DFT results

perovskite YScO3, uniaxial strain ε = +1% along [100]; SevenNet-0+D3(BJ) (machine-learned potential); E(ε) − E(0): 0.876 meV/atom; σ (uniaxial, tension positive): 2.291 GPa
Cd2Hg4S3Se3 (Cm), -1.6% biaxial strain in the (100) plane; r²SCAN; E(ε) − E(0): 1.917 meV/atom; mean in-plane stress σ_∥ (positive = tensile): -0.666 GPa
delafossite PtCoO2, uniaxial ε_[1-100] = -3%, ε_⊥ = 0; MACE-MPA-0 (machine-learned potential); E(ε) − E(0): 7.917 meV/atom; σ (uniaxial, tension positive): -8.591 GPa
PbSn2S3 (P-3m1, no. 164), uniaxial ε_[1-100] = -2.25%, ε_⊥ = 0; PBEsol; E(ε) − E(0): 4.405 meV/atom; σ (uniaxial, tension positive): -2.427 GPa
CdHg2S2Se (R3m, no. 160), (0001)-plane biaxial strain: -2.25%, cell clamped out of plane; PET-OMAD-S (machine-learned potential); E(ε) − E(0): 10.93 meV/atom; mean in-plane stress σ_∥ (positive = tensile): -3.101 GPa
CuAuSn (I4/mmm, no. 139), under biaxial strain of +2% in the (001) plane; PBEsol (remark: doubtful); E(ε) − E(0): 4.119 meV/atom
MgGa2O4 (Pnma, no. 62), +1.12% shear, axes [100] and [010]; r²SCAN; E(ε) − E(0): 0.217 meV/atom; shear stress: 0.637 GPa
Hf2ZrTiO8 (Pm), +2% uniaxial strain along [001]; PET-MAD-S 1.6 (machine-learned potential); E(ε) − E(0): 1.037 meV/atom; σ (uniaxial, tension positive): 0.838 GPa
B-Ta2O5, under biaxial strain of +2% in the (100) plane; CHGNet 0.3.0 (machine-learned potential); E(ε) − E(0): 6.236 meV/atom; mean in-plane stress σ_∥ (positive = tensile): 3.887 GPa
GeSbTe3 (R3m), +4.5% biaxial strain in the (0001) plane, other dimensions held; r2SCAN+rVV10 (remark: doubtful); E(ε) − E(0): 34.43 meV/atom
SnSi7C3Ge5 (R3m, no. 160), +1.5% shear, axes [1-100] and [11-20]; PET-OMat-S (machine-learned potential); E(ε) − E(0): 0.605 meV/atom; shear stress: 0.727 GPa
Pd6BiAs (R-3m, no. 166), uniaxial ε_[0001] = +1.5%, ε_⊥ = 0; MACE-MPA-0 (machine-learned potential); E(ε) − E(0): 2.260 meV/atom; σ (uniaxial, tension positive): 2.773 GPa
Mg7S2Se2Te3 (R3m, no. 160), under biaxial strain of -1.5% in the (11-20) plane; PBEsol; E(ε) − E(0): 2.737 meV/atom; mean in-plane stress σ_∥ (positive = tensile): -1.013 GPa
AlGa4NP4 (R3m, no. 160), under biaxial strain of -4.5% in the (0001) plane; GFN1-xTB (tight binding); E(ε) − E(0): 45.16 meV/atom; mean in-plane stress σ_∥ (positive = tensile): -8.400 GPa
V2MoAl (P4_2/mmc, no. 131), uniaxial strain ε = -1.5% along [110]; MACE-MPA-0 (machine-learned potential); E(ε) − E(0): 1.737 meV/atom; σ (uniaxial, tension positive): -2.552 GPa
SrZrO3 (Pnma), -1.2% uniaxial strain along [100]; PET-OMAD-S (machine-learned potential); E(ε) − E(0): 1.237 meV/atom; σ (uniaxial, tension positive): -2.406 GPa
C16H24Cl2N2O4 (P-1, no. 2), under biaxial strain of -1% in the (001) plane; rVV10; E(ε) − E(0): 0.160 meV/atom; mean in-plane stress σ_∥ (positive = tensile): -0.313 GPa
cubic Laves phase NbCo2, uniaxial strain ε = +3% along [001]; PET-OMat-S (machine-learned potential); E(ε) − E(0): 7.853 meV/atom; σ (uniaxial, tension positive): 6.431 GPa
SnSi4 (I-4m2), +2% biaxial strain in the (001) plane; r²SCAN; E(ε) − E(0): 8.227 meV/atom; mean in-plane stress σ_∥ (positive = tensile): 2.826 GPa
Na2H11PO8 (Pmn2_1, no. 31), uniaxial strain ε = +1.5% along [100]; rVV10; E(ε) − E(0): 0.283 meV/atom; σ (uniaxial, tension positive): 0.637 GPa
Ba2LaTaO6 (C2/m), -0.5% uniaxial strain along [100]; r²SCAN; E(ε) − E(0): 0.245 meV/atom; σ (uniaxial, tension positive): -0.810 GPa
Rb2Pt3S4 (Fmmm, no. 69), under biaxial strain of -3% in the (001) plane; MACE-MPA-0 (machine-learned potential) (remark: doubtful: it relaxed to a cell whose proportions differ from the given one's by over 8%); E(ε) − E(0): 14.29 meV/atom; mean in-plane stress σ_∥ (positive = tensile): -3.120 GPa
Hf2ScN (P63/mmc), +3% biaxial strain in the (10-10) plane; PET-MAD-S 1.6 (machine-learned potential); E(ε) − E(0): 25.11 meV/atom; mean in-plane stress σ_∥ (positive = tensile): 7.204 GPa
rock-salt BaO (Fm-3m), +1.5% shear strain between [001] and [110]; LDA; E(ε) − E(0): 0.529 meV/atom; shear stress: 0.557 GPa
ordered SnS0.25Se0.75 (C2/m, no. 12), uniaxial strain ε = -0.8% along [001]; SCAN; E(ε) − E(0): 0.363 meV/atom; σ (uniaxial, tension positive): -0.503 GPa
La4CuO7 (C2/m, no. 12), uniaxial ε_[100] = +1.6%, ε_⊥ = 0; MACE-MPA-0 (machine-learned potential); E(ε) − E(0): 2.449 meV/atom; σ (uniaxial, tension positive): 3.115 GPa
MnFe14Al (Cmmm, no. 65), uniaxial strain ε = +0.5% along [001]; MACE-MPA-0 (machine-learned potential); E(ε) − E(0): 0.208 meV/atom; σ (uniaxial, tension positive): 1.138 GPa
ilmenite-type ZnSiO3, uniaxial strain ε = +2.4% along [0001]; PBEsol; E(ε) − E(0): 4.087 meV/atom; σ (uniaxial, tension positive): 6.320 GPa
LaCuGa3 (I4mm, no. 107), uniaxial strain ε = +1% along [110]; MACE-MPA-0 (machine-learned potential); E(ε) − E(0): 0.507 meV/atom; σ (uniaxial, tension positive): 0.823 GPa
PoSe2 (R-3m, no. 166), uniaxial strain ε = +1% along [1-100]; LDA; E(ε) − E(0): 0.442 meV/atom; σ (uniaxial, tension positive): 0.508 GPa
LaCuO3 (R-3c), +1% biaxial strain in the (0001) plane; SevenNet-0 (machine-learned potential); E(ε) − E(0): 1.663 meV/atom; mean in-plane stress σ_∥ (positive = tensile): 2.253 GPa
PdAu4Ag3 (I4/mmm, no. 139), (001)-plane biaxial strain: +2.4%, cell clamped out of plane; SevenNet-l3i5 (machine-learned potential); E(ε) − E(0): 15.39 meV/atom; mean in-plane stress σ_∥ (positive = tensile): 5.423 GPa